{"compound": "amorphous multicomponent oxide with In, Ga and Zn cations in a mole ratio of 1:3:6", "system": "O atom (bonded to 1 Ga and 2 Zn; 3.63 Å from the defect) at interstitial H (charge +1; as a hydroxyl; nearest metals Ga at 2.2 Å, Zn at 2.3 Å, Zn at 2.3 Å, Zn at 2.7 Å and Zn at 2.8 Å)", "method": "r2SCAN meta-GGA", "remark": "not checked against measurements; a learned potential made the glass; includes a lasting rearrangement of the glass; without the cell's charged background, about 0.2 eV higher per unit of positive charge; with the core hole its sign may differ", "O 1s binding energy shift in the initial-state approximation, relative to the O mean in the pristine film [eV]": 0.29, "initial-state oxygen 1s core-electron binding energy minus that of the same atom without the defect [eV]": 0.16}
{"compound": "fifth intermediate in the aqueous cleavage of the Si-N bond of SiF2-NH in the ring SiF2NH(SiH2NH)3 (a cluster model of silicon nitride) by HF", "system": "3 further explicit waters, etchant at 1 mol/L, associative path; at this point: adduct", "method": "ωB97M-V/SMD//B3LYP-D4", "Si–N(leaving group) Wiberg bond index": 0.44, "IAO atomic charge at the Si centre [e]": 1.91, "net atomic charge of the leaving N from IAO population analysis [e]": -0.95, "Wiberg bond order of the new Si–O bond": 0.55}
{"compound": "reaction TaH3Cp2(g) + 3 SiH2Cl2(g) → TaSi2(s) + SiCl2(g) + 5 C2H2(g) + 5/2 H2(g) + 4 HCl(g)", "method": "ωB97M-V with measured sublimation enthalpies and rev-vdW-DF2's formation energy of the solid", "remark": "this method missed its lab check", "reaction enthalpy at 298 K [eV]": 13.52}
{"compound": "free-standing ZrO2 slab (parent phase: polar orthorhombic Pca21, orientation: (101), cation layers: 8)", "system": "unpassivated film, in-plane lattice biaxially strained by +1.5%, c is the polar axis", "method": "r²SCAN+rVV10", "remark": "this method missed its lab check; it may have no barrier to the lower form; only metastable", "Δd_2,3/d_bulk (cation layers counted from the positive-polarization face) [%]": 12.5, "Δd_3,4/d_bulk (cation layers counted from the positive-polarization face) [%]": -4.6, "Δd_4,5/d_bulk (cation layers counted from the positive-polarization face) [%]": -2.9, "Δd_5,6/d_bulk (cation layers counted from the positive-polarization face) [%]": 4.1, "Δd_6,7/d_bulk (cation layers counted from the positive-polarization face) [%]": -1.9}
{"compound": "Ni(acac)2 adsorbed on Al/Ni-terminated NiAl(110) precovered with 1.2 acac per nm²", "system": "1.64 nm² cell, acac: acetylacetonate", "method": "RPBE//rev-vdW-DF2", "remark": "the same calculation in rev-vdW-DF2 missed its lab check on clean surfaces", "ΔE_ads (negative for stable adsorption) [eV]": 1.28, "ΔE_ads relative to the clean surface (positive = weaker adsorption) [eV]": 1.21}
{"compound": "β-Si3N4", "space_group": "P63/m, hexagonal", "system": "P_Si–O_i complex, charge 0, Cs symmetry, local vibrational mode: the 3rd highest of 3, mostly of atoms other than the defect's P and O, in a phonon gap", "method": "RPBE at r²SCAN's lattice", "remark": "its lab check passed, but had no case like this", "harm. freq. [cm^-1]": 793}
{"compound": "BAs (F-43m) with a substitutional zinc concentration of 1.1×10²¹ cm⁻³ (3.12% of the boron sublattice)", "system": "periodic dopants in the neutral charge state, lattice vectors of the r2SCAN-relaxed undoped host, spin-orbit effects omitted", "method": "r2SCAN meta-GGA", "remark": "not checked against measurements", "ε_v − ε_F for the undoped host with a jellium background at matched hole concentration [eV]": 0.390}
{"compound": "Cl-covered Si(001)-2×1", "system": "reaction PH3(g) + Cl* → PH2* + HCl(g) (exchange with a surface group; the two bonds swap partners) at a surface Si atom, slab model with a 2.36 nm² lateral cell", "method": "ωB97M-V//r²SCAN+rVV10 with a CCSD(T) cluster correction", "remark": "not checked against measurements", "activation energy of the reverse step, largest rise from a minimum to a saddle [eV]": 0.29}
{"compound": "reaction Ru(CH2CHCHCH2)(PhEt)* → Ru(cyclo[C(CHCH3)CHCHCHCHCH])(CH2CHCHCH2)* + H* on Ru(0001) precovered with 3.8 NH per nm²", "system": "1.59 nm² cell, PhEt: ethylbenzene", "method": "harmonic transition-state theory on RPBE//rev-vdW-DF2", "remark": "a bond is so stretched that an adsorbate may be little more than its pieces; may be too fast, as any rise to the separated fragments isn't counted; the reactant is unbound in this method, so this means little", "base-10 logarithm of the forward reaction rate constant in s⁻¹ at 200 °C": 4.9, "base-10 logarithm of the forward reaction rate constant in s⁻¹ at 300 °C": 6.2, "base-10 logarithm of the forward reaction rate constant in s⁻¹ at 400 °C": 7.1}
{"compound": "wet-etch step in which H2O2 cleaves the In-N bond of In(OH)2(H2O)-NHIn(OH)2(H2O), a cluster representing InN, in water without breaking its own O-O bond", "system": "microsolvated by 3 extra waters, 1 mol/L etchant, metal binds the entering ligand first", "method": "r²SCAN-D4/SMD//B3LYP-D4", "remark": "this method missed its lab check; the change with temperature is unreliable; the metal has fewer neighbors than in many solids, so may react far more easily than its film; the metal may hold too few waters; ωB97M-V's barriers on metals are below measured ones; forms with a further bridge, which can be much lower, were left out", "decadic logarithm of the Eyring–Polanyi rate per bond in s⁻¹ at 80 °C with etchant at 1 mol dm⁻³": 4.6}
{"compound": "amorphous-phase WO3", "system": "reaction W-O + H2S → W-SH + H-O of one molecule with one W-O bond, single typical site: bond length 1.81 Å, W under attack with 4 O neighbors, departing O with 2 W neighbors and a bond angle of 124°", "method": "rev-vdW-DF2 on r²SCAN+rVV10 geometries", "remark": "the same calculation in r2SCAN+rVV10 missed its lab check on reaction energies; a learned potential made the glass; its cells are open ones, with large voids; the search is unsure in glasses with a metal; the attacked bond doesn't fully break", "product-state energy with the free molecule plus empty glass as the zero of energy (negative = more stable) [eV]": 0.31}
{"compound": "reaction AlI3* → AlI2* + I* on Al-terminated θ-CuAl2(001) precovered with 15.7 Al per nm²", "system": "slab area 1.46 × 10⁻¹⁴ cm² per cell", "method": "optB88-vdW//rev-vdW-DF2", "remark": "the same calculation in rev-vdW-DF2 missed its lab check on clean surfaces' barriers; an adsorbed state may be short-lived", "energy barrier for the surface reaction from the adsorbed initial state [eV]": 0.12}